HSE06 hybrid DFT run on C6H9AsO6 (R3c) finished: calculated band gap = 6.3 eV